First-principles data

We ran PBEsol on a thin (100)-oriented layer of Ru4Ni3 (≈8-Å-thick layer, film plane {221} in the underlying cubic frame, outermost Ru exchanged for Ir) and found that its density of states within about 0.2 eV of the Fermi level is 1.440 states/eV per atom. When Ti2FeIn(110) (P4/mmm, #123) (6.1-Å-thick slab) is calculated with r²SCAN, the density of states within about 0.2 eV of the Fermi level is 0.972 states/eV per atom. We ran BEEF-vdW on Co5Pd3 (P3m1) and found that its density of states within about 0.2 eV of the Fermi level is 0.906 states/eV per atom, its spin polarisation near the Fermi level is -65.51 % and its largest spin moment on one atom is 1.820 μB. We ran SG4 on a (001) film of Ca4LaSe5 (about 15 Å thick ({100} on the underlying cubic axes)) and found that its density of states within about 0.2 eV of the Fermi level is 0.159 states/eV per atom. We ran r2SCAN+rVV10 on SrAu6Si(10-10) (R-3m, #166) (3.9-Å-thick slab) and found that its density of states within about 0.2 eV of the Fermi level is 0.263 states/eV per atom. When YCuSi(11-20) (P6_3/mmc, #194) (8.2-Å-thick slab) is calculated with r2SCAN+D3(BJ)-ATM, the density of states within about 0.2 eV of the Fermi level is 0.405 states/eV per atom. We ran vdW-DF-cx on RhPt3(11-20) (R-3m, #166) (6.9-Å-thick slab) and found that its density of states within about 0.2 eV of the Fermi level is 1.870 states/eV per atom. We ran r²SCAN on the (11-20) surface of Fe5Si (P-3m1) (7.9 Å film) and found that its density of states within about 0.2 eV of the Fermi level is 0.652 states/eV per atom, its spin polarisation near the Fermi level is -40.17 % and its largest spin moment on one atom is 2.804 μB. We ran r²SCAN on Mg4Ag3Ge (R-3m, #166) and found that its density of states within about 0.2 eV of the Fermi level is 0.277 states/eV per atom. When Mn2Ga2Sn(0001) (P-3m1, #164) (5.0-Å-thick slab) is calculated with LDA, the density of states within about 0.2 eV of the Fermi level is 0.873 states/eV per atom, the spin polarisation near the Fermi level is -49.51 % and the largest spin moment on one atom is 3.245 μB. When Ti4VGe3(101) (I4/mcm, #140) (8.8-Å-thick slab) is calculated with LDA, the density of states within about 0.2 eV of the Fermi level is 1.151 states/eV per atom. We ran r²SCAN on ScTaN2 (P6_3/mmc, #194) and found that its density of states within about 0.2 eV of the Fermi level is 0.016 states/eV per atom. When the (10-10) surface of Ca3PtGa3Sn2 (P-62m) (12.5 Å film) is calculated with v2-sregTM, the density of states within about 0.2 eV of the Fermi level is 0.496 states/eV per atom. When La2Sc3(11-20) (R-3m, #166) (5.1-Å-thick slab) is calculated with HSEsol, the density of states within about 0.2 eV of the Fermi level is 1.136 states/eV per atom. When Pd3Se2(100) (Cmcm, #63) (7.1-Å-thick slab) is calculated with SOGGA (remark: doubtful), the density of states within about 0.2 eV of the Fermi level is 0.537 states/eV per atom. We ran r²SCAN on a thin (110)-oriented layer of PdSn (thickness: approx. 10 Å) (remark: doubtful) and found that its density of states within about 0.2 eV of the Fermi level is 0.344 states/eV per atom. When In5N2P2Sb (I-4m2) is calculated with HSE06 (remark: doubtful), the density of states within about 0.2 eV of the Fermi level is 0.172 states/eV per atom. We ran MS-B86bl on Sr4IrPd(001) (C2/c, #15) (12.8-Å-thick slab) and found that its density of states within about 0.2 eV of the Fermi level is 0.575 states/eV per atom. When RhGeO4(100) (Cmmm, #65) (12.6-Å-thick slab) is calculated with PBEsol, the density of states within about 0.2 eV of the Fermi level is 0.542 states/eV per atom. When MnNi3Ga2 (P-3m1) is calculated with PBEsol, the density of states within about 0.2 eV of the Fermi level is 0.591 states/eV per atom, the spin polarisation near the Fermi level is -26.20 %, the shear modulus (Hill average) is 51.21 GPa, the Young's modulus (Hill average) is 140.1 GPa, the elastic constant C11 is 297.1 GPa and the elastic constant C12 is 139.8 GPa. We ran PBEsol on Sr3Au4Al2(010) (C2/m, #12) (9.1-Å-thick slab) and found that its density of states within about 0.2 eV of the Fermi level is 0.575 states/eV per atom. We ran rev-vdW-DF2 on W2B3(100) (Imm2, #44) (12.1-Å-thick slab) and found that its density of states within about 0.2 eV of the Fermi level is 0.257 states/eV per atom. We ran r²SCAN on SrAgZn2In(100) (Imm2, #44) (6.5-Å-thick slab) and found that its density of states within about 0.2 eV of the Fermi level is 0.475 states/eV per atom. When NbCrSi (P-62m) is calculated with HSEsol, the density of states within about 0.2 eV of the Fermi level is 0.355 states/eV per atom. When PtFeO2(11-20) (R-3m, #166) (8.3-Å-thick slab) is calculated with r2SCAN+rVV10, the density of states within about 0.2 eV of the Fermi level is 0.506 states/eV per atom, the spin polarisation near the Fermi level is 16.62 % and the largest spin moment on one atom is 3.941 μB. When Au3Cu2(001) (Immm, #71) (15.0-Å-thick slab) is calculated with HSE06, the density of states within about 0.2 eV of the Fermi level is 0.244 states/eV per atom. When Au9Sn(010) (C2/m, #12) (4.2-Å-thick slab) is calculated with PBEsol, the density of states within about 0.2 eV of the Fermi level is 0.365 states/eV per atom. When MnAg3Se4(100) (I-42m, #121) (5.8-Å-thick slab) is calculated with PBEsol, the density of states within about 0.2 eV of the Fermi level is 0.350 states/eV per atom, the spin polarisation near the Fermi level is 98.90 % and the largest spin moment on one atom is 2.337 μB. We ran PBEsol on Y2IrNi (P2_1/m, #11) and found that its density of states within about 0.2 eV of the Fermi level is 0.594 states/eV per atom, its shear modulus (Hill average) is 35.64 GPa, its Young's modulus (Hill average) is 95.44 GPa, its Poisson's ratio (Hill average) is 0.339, its longitudinal speed of sound in a polycrystal is 4.073 km/s and its transverse speed of sound in a polycrystal is 2.010 km/s. When a sheet of ZrReSe4 (C2/m) (2 layers) is calculated with HSE06 (remark: doubtful: the cells may differ in a second way, such as a distortion that only some of them made, so their differences needn't come from the stated change), the density of states within about 0.2 eV of the Fermi level is 0.178 states/eV per atom. When Ag2In3Bi (Fmm2) is calculated with HSE06, the density of states within about 0.2 eV of the Fermi level is 0.385 states/eV per atom. We ran SOGGA on the (110) surface of Heusler TiPd2Al (Fm-3m) (19.7 Å film) and found that its density of states within about 0.2 eV of the Fermi level is 0.766 states/eV per atom.